Calculated properties

Crystal & Space group & Case & Functional & Remark & Result \\
\hline
alpha-Al$_2$O$_3$ & R$\bar{3}$c, #167 & point defect F$_\text{i}$, charge -1, no free-carrier scattering, 1e20 defects/cm³, averaged over directions & r2SCAN + T-matrix and Boltzmann transport & this method missed its lab check on dopants that give free carriers; the defect's scattering is probably a little low & lattice thermal conductivity κ$_L$ at 200 K 57.6 W m⁻¹ K⁻¹; lattice thermal conductivity κ$_L$ at 400 K 23.7 W m⁻¹ K⁻¹; lattice thermal conductivity κ$_L$ at 600 K 15.7 W m⁻¹ K⁻¹ \\
calcium platinum germanide (CaPt$_2$Ge$_2$) & P4/nmm, #129 & - & r2SCAN & not checked against measurements; the lattice has imaginary phonons at 295 K in one or more functionals & Ge-s fraction of the projected DOS at the Fermi energy 5 %; Ge p-orbital share of the PDOS at E$_F$ 43 % \\
CHC/IrSi(011), Si-terminated (axes b < a < c) & - & 1.57 nm² cell & r2SCAN+rVV10//rev-vdW-DF2 & not checked against measurements; the surface itself rearranges & mean energy of formation per adsorbate from CH$_4$(g) and H$_2$(g) at 5.1 per nm² 3.80 eV; mean energy of formation per adsorbate from CH$_4$(g) and H$_2$(g) at 7.6 per nm² 3.92 eV; mean energy of formation per adsorbate from CH$_4$(g) and H$_2$(g) at 12.1 per nm² 4.33 eV \\
H loss from CH$_2$NH* to give CH$_2$N* and H* on the Si-terminated (210) facet of TiSi (axis convention b < c < a) & - & - & RPBE//rev-vdW-DF2 & not checked against measurements & ΔE of reaction with adsorbates at infinite separation -0.26 eV \\
gas-phase ligand exchange CoCp(CO)2 + AlH3 → CoH(CO)2 + AlH2Cp & - & - & PBE0-D3(BJ)//ωB97X-D3(BJ) & not checked against measurements; one step's saddle wasn't found in DFT & H(TS) − ΣH(isolated starting reactants) at 298 K for step 2 of 2 on the singlet path -5.3 kJ mol⁻¹ \\
perovskite CaTiO3 with 7 Hf for Ti in 8 formula units & - & one quasi-random cell, stress-free, space group P-1, pseudocubic axes a ≤ b ≤ c & PBEsol & the same calculation in r2SCAN+rVV10 missed its lab check & soft-mode frequency (E ∥ a) 80 cm^-1; b-axis soft-mode frequency 235 cm^-1; frequency of the soft mode polarized along c 235 cm^-1; relative contribution of the soft mode to the lattice dielectric constant along a 0.13; soft-mode dielectric strength normalised to the sum over all polar phonons (E ∥ b) 0.10; soft-mode dielectric strength normalised to the sum over all polar phonons (E ∥ c) 0.13 \\
a free-standing (010) film of 5 cation layers cut from antipolar orthorhombic (Pbca) ZrO2 & - & indexed on a 10.1 × 5.3 × 5.1 Å cell, bare & r2SCAN+rVV10 & not checked against measurements; the k-mesh can miss a band edge & energy from the valence band maximum to the vacuum level (average of both surfaces) 8.16 eV; electron affinity χ (two-surface average) 4.51 eV; calculated band gap (counting any surface states) 3.65 eV \\
non-centrosymmetric orthorhombic ZrO$_2$ (Pca2_1) with a cation-site Y fraction of 12.5%, a compensating O-site vacancy fraction of 3.12% and dopant clustering on adjacent sites & - & stress-free, Zr28Y4O62 cell, single domain, axis 1 the long one and 3 along the polarization as counted from fluorite & HSE06 & not checked against measurements; the polar phase is strongly distorted & elastic constant C$_{11}$ 316 GPa; elastic constant C$_{22}$ 399 GPa; elastic constant C$_{33}$ 397 GPa; elastic constant C$_{23}$ 135 GPa; elastic constant C$_{13}$ 99 GPa; elastic constant C$_{12}$ 125 GPa \\
dissociation of adsorbed SiH$_2$CH$_2$CHCH$_2$ into adsorbed SiHCH$_2$CHCH$_2$ and H on the Ni/Si-terminated NiSi(111) surface & - & - & harmonic transition-state theory on rev-vdW-DF2 & this method missed its lab check on barriers; the surface itself rearranges; the barrier may be too low, as DFT didn't follow the whole path & log10 of the reverse rate constant in s⁻¹ at 300 °C, per site at unit coverages 4.6 \\
electron-impact ion-pair formation from gas-phase SbHF$_2$ giving SbF$_2$⁺ and H⁻ & - & - & PBE0-D3(BJ)//ωB97X-D3(BJ) & not checked against measurements & thermochemical threshold at 0 K 10.71 eV \\
pair of neutral Na and Mg atoms in vacuum & - & lowest electronic state found & scalar-relativistic r2SCAN & - & energy gap between the two lowest electronic configurations found at 1 Å 0.33 eV; energy gap between the two lowest electronic configurations found at 1.1 Å 0.26 eV; energy gap between the two lowest electronic configurations found at 1.2 Å 0.23 eV; energy gap between the two lowest electronic configurations found at 1.3 Å 0.20 eV; energy gap between the two lowest electronic configurations found at 1.4 Å 0.18 eV; energy gap between the two lowest electronic configurations found at 1.5 Å 0.14 eV \\
wurtzite-phase Al$_{0.67}$Sc$_{0.33}$N(0001) layer between two aluminum (111) contacts held at the same potential & - & 8 cation planes thick, ordered alloy with zigzag chains of the rarer cation, fcc Al strained to fit the film, abrupt single-domain model, with 1/3 N removed and 1/3 O added for each outermost cation at its top interface, polarized toward the top interface, planes counted from the interface that the polarization points away from & r2SCAN+rVV10 & not checked against measurements; an electrode reconstructed & local cation–anion polar displacement normal to the interface at cation plane 1 0.47 Å; local cation–anion polar displacement normal to the interface at cation plane 2 0.49 Å; local cation–anion polar displacement normal to the interface at cation plane 3 0.49 Å; local cation–anion polar displacement normal to the interface at cation plane 4 0.49 Å; local cation–anion polar displacement normal to the interface at cation plane 5 0.49 Å; local cation–anion polar displacement normal to the interface at cation plane 6 0.49 Å \\
reduced-density amorphous InGaZnO$_4$ (ρ = 5.24 g cm⁻³) & - & In atom (bonded to 5 O; 3.44 Å from the defect) at interstitial H (charge -1; as H on metal; nearest metals Ga at 1.6 Å, Zn at 1.8 Å, Ga at 3.0 Å, Zn at 3.2 Å and Ga at 3.3 Å) & r2SCAN & such values missed their lab check, which had only other elements; a learned potential made the glass; usually not the lowest form at this charge & indium-115 quadrupolar coupling C_Q -193 MHz; quadrupolar asymmetry parameter η$_Q$ 0.58 \\
cyclo[CCH$_2$CH$_2$CHCHCH$_2$CH$_2$CH]* → cyclo[CCCH$_2$CH$_2$CHCHCH$_2$CH$_2$]* + H* on Ru(0001) & - & - & r2SCAN+rVV10//rev-vdW-DF2 & not checked against measurements & ΔE of reaction with adsorbates at infinite separation -0.59 eV \\
pair of neutral Li and As atoms in vacuum & - & lowest electronic state found, relative to the separate atoms & scalar-relativistic LDA & not checked against measurements & pair interaction energy at an interatomic distance of 0.1 Å 6985.3 eV; pair interaction energy at an interatomic distance of 0.125 Å 4859.0 eV; pair interaction energy at an interatomic distance of 0.15 Å 3525.9 eV; pair interaction energy at an interatomic distance of 0.2 Å 2007.2 eV; pair interaction energy at an interatomic distance of 0.25 Å 1237.7 eV; pair interaction energy at an interatomic distance of 0.3 Å 817.2 eV \\
bare GaAs(110) & - & reaction Sb (adatom) + As (top layer) → Sb (top layer) + As (adatom) (an adatom's exchange into the top layer), 1.35 nm² cell & HSE06-D3(BJ)//r2SCAN+rVV10 & not checked against measurements & net energy change on reaction, ΔE 0.52 eV \\